First-principles data

K2CN2 in C2/m, point defect Ba_K, sublattice concentration 1/14 | r2SCAN+rVV10 | substitution energy 1.02 eV
CaTlI3, Hg substituting for Tl in a sheet, 1 in 6 | r²SCAN | substitution energy 1.69 eV
TlSe-type InGaTe2 in I4/mcm, Re substituting for Ga, 1 in 8 | PET-OMAD-S (machine-learned potential) | substitution energy 3.65 eV
ordered W0.25Mo0.75P1.5As0.5 in Cm, point defect Se_P (site 2 of 6), sublattice concentration 1/18 | r²SCAN | substitution energy 1.19 eV
BaY2S3 in P-3m1, point defect Sc_Y, sublattice concentration 1/8 | BEEF-vdW (remark: doubtful: it includes the strain energy of another functional's geometry) | substitution energy 0.56 eV
scheelite-type CaMoO4 in I4_1/a, point defect P_O, sublattice concentration 1/16 | HSE06 | substitution energy 6.40 eV
Cr3Ge in Pm-3n, Si substituting for Ge, 1 in 8 | GGA-PBEsol | substitution energy -0.91 eV
HfRuCoAl in F-43m, point defect Zn_Al, sublattice concentration 1/8 | rev-vdW-DF2 (remark: doubtful: it includes the strain energy of another functional's geometry) | substitution energy 1.28 eV
ordered In0.75Ga0.25Bi in P-43m, point defect Al_Ga, sublattice concentration 1/4 | GGA-PBEsol | substitution energy 0.18 eV
double perovskite La2ZnTiO6, point defect Se_O (site 3 of 3), sublattice concentration 1/24 | r²SCAN | substitution energy 5.13 eV
ScO in P63/mmc, F substituting for O, 1 in 18 | r²SCAN | substitution energy 2.06 eV
L12 TaCo3, substitutional vanadium impurity at the Ta site, sublattice concentration 1/8 | GGA-PBEsol | substitution energy 0.37 eV
IrSn2 in Fm-3m, point defect Zn_Sn, sublattice concentration 1/16 | rev-vdW-DF2 (remark: doubtful: it includes the strain energy of another functional's geometry) | substitution energy 0.41 eV
Ca5Ag2Cd in Fmmm, point defect Mg_Ag, sublattice concentration 1/8 | SevenNet-l3i5 (machine-learned potential) | substitution energy 0.85 eV
ZrRuNiIn in F-43m, point defect Hf_Zr, sublattice concentration 1/8 | r2SCAN+SOC | substitution energy -0.06 eV
AlB5N6 in C2, point defect In_B (site 2 of 3), sublattice concentration 1/20 | SOGGA (remark: doubtful: it includes the strain energy of another functional's geometry) | substitution energy 5.88 eV
Ag3PS4 in Pmn2_1, point defect Sb_P, sublattice concentration 1/4 | MACE-MPA-0 (machine-learned potential) | substitution energy 0.67 eV
Mg8YAg4 in C2/m, Cd substituting for Mg (12-fold site), 1 in 16 | r2SCAN+rVV10 (remark: doubtful: it includes the strain energy of another functional's geometry) | substitution energy -0.16 eV
InVSe2 in P-6m2, point defect Cd_In, sublattice concentration 1/9 | HSE06 | substitution energy 0.08 eV
TiSnPt2S8 in P2/m, point defect Nb_Pt (site 1 of 2), sublattice concentration 1/4 | rVV10 | substitution energy -1.30 eV
HfTiN in P3m1, point defect O_N, sublattice concentration 1/9 | HSE06 | substitution energy -1.51 eV
Ti5Al2C2N in R-3m, point defect Sn_Ti (next to 3 C), sublattice concentration 1/20 | MACE-MPA-0 (machine-learned potential) | substitution energy 3.19 eV
Cu2HgSnTe4 in I-42m, point defect Pd_Cu, sublattice concentration 1/8 | GGA-PBEsol | substitution energy 0.03 eV
Al2SiO5 in Pnnm, Cd substituting for Al (5-fold site), 1 in 8 | r²SCAN (remark: doubtful: two programs disagree under PBEsol) | substitution energy 8.16 eV
In4Ga3P6As in Imm2, point defect Sb_P (site 6 of 6), sublattice concentration 1/12 | r²SCAN | substitution energy 0.72 eV
MgPt5P in P4/mmm, point defect Ag_Mg, sublattice concentration 1/4 | GGA-PBEsol | substitution energy 2.96 eV
Rh2Pt7 in P-31m, Co substituting for Pt (next to 6 Pt and 6 Rh), 1 in 21 | PET-OMat-S (machine-learned potential) | substitution energy -0.12 eV
Sr3Rh2Zn in R-3c, point defect La_Sr, sublattice concentration 1/12 | r²SCAN | substitution energy -0.82 eV
TiAl2 in I41/amd, Ta substituting for Ti, 1 in 8 | r2SCAN+SOC (remark: doubtful: it includes the strain energy of another functional's geometry) | substitution energy 0.55 eV
Y5Co2Pt in Fmmm, Ni substituting for Co, 1 in 8 | r²SCAN (remark: doubtful: it includes the strain energy of another functional's geometry) | substitution energy -0.56 eV
RhNiSi2 in P4mm, point defect Pt_Ni, sublattice concentration 1/8 | SOGGA (remark: doubtful: it includes the strain energy of another functional's geometry) | substitution energy -0.14 eV
SnTeS4 in Pmn2_1, point defect Bi_Te, sublattice concentration 1/4 | r2SCAN+D3(BJ)-ATM | substitution energy -0.57 eV